DFT results

[RPBE] Si0.75Ge0.25(001)/SiO2 interface with Si0.75Ge0.25 pseudomorphically strained to Si, Si dangling bond (backed by two Si and one Ge, a model of the Pb1 centre) near the interface, 1.0 Å into the Si0.75Ge0.25 from interface 1, total charge 0, reaction: Si• + NH3 → Si-NH2 + H (remark: one path at one site in one model; the bonds that change differ from those named; the released atom ends up bonded, not free; not checked against measurements): EIS relative to neutral DB + NH3(g) = 0.72 eV, apparent reaction barrier measured from the isolated neutral dangling bond and gaseous NH3 = 2.34 eV